First-principles data

formula  space group  functional  result
CoPt₁₂Sn₃  P4/mmm, No. 123  r2SCAN meta-GGA  g(EF) 0.48 per eV per atom
GaAsSeS3  P1  r2SCAN+rVV10  selenium 4p occupation number per atom 4.3; occupied Se 4p band center relative to the valence band maximum -2.01 eV; sulfur 3p occupation number per atom 4.5; occupied S 3p band center relative to the valence band maximum -2.43 eV
ScRuP  P6̄2m, No. 189  r2SCAN meta-GGA  scandium 3d occupation number per atom 1.9; mean energy of the filled scandium 3d states measured from the Fermi level -2.98 eV; ruthenium 4d occupation number per atom 7.4; mean energy of the filled ruthenium 4d states measured from the Fermi level -2.82 eV; phosphorus 3p occupation number per atom 3.7; mean energy of the filled phosphorus 3p states measured from the Fermi level -4.74 eV
SrPd₃Al₂  Cmcm, No. 63  r2SCAN meta-GGA  ε′(633 nm) -11; absorptive part ε2 of the complex permittivity for 633 nm light 13